With DFT-PBEsol, we obtain for Cd3HgSn4S4 [Cm] a smallest first-neighbour distance of cadmium of 2.699 Å and a longest Cd bond length in the first coordination shell of 3.453 Å.

With DFT-HSE06, we obtain for monoclinic Zn2HgCd3Te6 [Cm, monoclinic] a smallest first-neighbour distance of cadmium of 2.821 Å and a longest Cd bond length in the first coordination shell of 2.844 Å.